r²SCAN gives an O atom (bonded to 2 In and 1 Ga; 3.74 Å from the defect) at interstitial H (charge -1; as a hydroxyl; nearest metals In at 2.4 Å, Ga at 2.5 Å, In at 2.5 Å, In at 2.6 Å and Zn at 2.7 Å) in amorphous mixed oxide of indium, gallium and zinc in the atomic proportions 4:1:1 (remark: such values missed their lab check; a learned potential made the glass; it may ionize in a larger cell; metals trap two of the electrons, and in HSE06 such forms are almost never as stable as charge +1; includes a lasting rearrangement of the glass; the sign means little, as η is near 1) a nuclear quadrupole coupling constant C_Q of ¹⁷O of -3.42 MHz and an electric field gradient asymmetry parameter of 0.90.

r²SCAN predicts that an O atom (bonded to 1 Ga and 3 Zn; 3.58 Å from the defect) at an O vacancy holding one H (charge +1; as H on metal; the missing O was bonded to 2 Ga and 1 Zn; nearest metals Ga at 1.8 Å, Zn at 2.0 Å, Ga at 2.8 Å, Ga at 3.5 Å and Ga at 3.6 Å) in amorphous GaZnO_x (Ga/Zn = 1/1) (remark: such values missed their lab check; a learned potential made the glass; the sign means little, as η is near 1) has a nuclear quadrupole coupling constant C_Q of ¹⁷O of -3.52 MHz and an electric field gradient asymmetry parameter of 0.90.